First-principles data

A sheet of In4AlGa3S6Se2 was studied in GGA-PBEsol, where its hole effective mass (harmonic mean over directions) equals 3.749 m_0 and its E_mix (reference: In₂Ga₂S₃Se and In₂Al₂S₃Se sheets of the same type) equals -2.814 meV atom⁻¹. Neutral V(Mo) (site 3 of 4) in cubic NbMo₁₅ (Pm3̄m) (32-atom simulation cell) was studied in HSE, where its density of states N(E) averaged over approximately EF ± 0.4 eV equals 0.473 states/eV per atom. Au2Ag3 (R-3m) was studied in LDA (remark: without LO-TO splitting), where its highest phonon wavenumber at q = 0 (without LO–TO splitting) equals 194 cm^-1. Te(Se) in cubic Y₄AsSe₃ (Pm3̄m) (1 out of 12) was studied in HISS, where its density of states N(E) averaged over approximately EF ± 0.4 eV equals 0.379 states/eV per atom. Ti(Hf) (site 3 of 5) in trigonal Hf₅ZrC₃N₃ (P3m1) (1 out of 15) was studied in PBEsol+DMFT, where its maximum dynamically screened moment of a d shell in the paramagnetic state equals 0.060 Bohr magnetons and its maximum short-time (τ = 0) d-shell moment equals 1.497 Bohr magnetons. Within HISS+SOC, orthorhombic PbSn₂Te₃ (010) (Immm) (thickness t = 15.9 Å) is found to have an E_vac − E_CBM of 4.19 eV. Within HSE, a neutral Cu interstitial in SrCa2CuF8 (P-1) (36-atom cell) is found to have a calculated width of the largest electronic gap close to EF of 2.615 eV, a calculated occupied-unoccupied gap of 0.441 eV, a total magnetic moment per cell of 2 Bohr magnetons and a maximum local spin moment of 0.654 Bohr magnetons. orthorhombic Cs₂AgVS₄ (010) (Fddd) (thickness t = 13.9 Å) was studied in HSE, where its γ_surf equals 0.19 J/m^2. Within HISS, orthorhombic MoRhP (010) (Pnma) (thickness t = 3.9 Å) is found to have a workfunction of 4.51 eV. Within GGA-PBEsol, a neutral Sr-on-Nb antisite in Sr2FeNbO6 (P21/c) (40-atom cell) (remark: not the ground state; doubtful) is found to have a maximum local spin moment of 2.874 Bohr magnetons. Na(Li) in cubic Rb₂LiCdF₆ (Fm3̄m) (1 out of 4) was studied in BEEF-vdW (remark: doubtful: it includes the strain energy of another functional's geometry), where its substitutional energy equals 0.25 eV. Within GGA-PBEsol, monoclinic ordered Zn₀.₇₅Cd₀.₂₅S₀.₂₅Se₀.₅Te₀.₂₅ (Pm) is found to have a vL (polycrystal) of 4.104 km s⁻¹, a transverse sound velocity vt of the polycrystalline aggregate of 2.098 km s⁻¹ and a ΘD (elastic) of 241.8 K.